Within DFT (PBEsol), Sc2O3 (R-3c) (remark: doubtful: it includes the strain energy of another functional's geometry) is found to have a formation energy of -3.62 eV/atom. As measured, Sc2O3 (Ia-3) has a formation enthalpy of -1906.7 kJ/mol (298 K).

Within PBE+D3(BJ), monoclinic In3GaSe3S (Pm) is found to have a hole mass (harmonic mean over directions) of 0.163 m_e, a shear modulus (Hill average) of 16.47 GPa, a Young's modulus (Hill average) of 41.40 GPa and a Poisson's ratio (Hill average) of 0.257.

Within r²SCAN+rVV10+SOC, an As substitutional on S in a sheet of TaSSe (1 of 12 replaced) (remark: doubtful: it includes the strain energy of another functional's geometry) is found to have a substitution energy of 1.73 eV.

Within HSE06 hybrid DFT, the (11-20) surface of Mg4SiGe (R-3m) (4.5 Å film) is found to have a theoretical smallest direct gap of 0.900 eV.

Hg3ZnCdSeTe4 (Cm) was studied in DFT (PBE), where its volume equals 33.9 Å³/atom.

Within HSE06 hybrid DFT, a sheet of 1T-HfSe2 (P-3m1) (4 layers) is found to have a theoretical band gap of 1.02 eV. Experiment gives bulk HfSe2 (CdI2 type, P-3m1) a band gap of 1.13 eV (indirect, optical absorption).

Within HSE06@PBE, the (001) surface of AuTeI (P21/c) (14.3 Å film) is found to have an electron affinity of 4.76 eV.

A C substitutional on N in orthorhombic gallium nitride (Cmc21) (25% C-doped, under -1.5% (11-20) epitaxial strain) was studied in DFT (PBEsol), where its theoretical widest gap near the Fermi level equals 1.764 eV and its theoretical gap between filled and empty levels equals 0.000 eV. Measurements on undoped GaN (phase not stated) find a band gap of 3.4 eV (direct, approximate).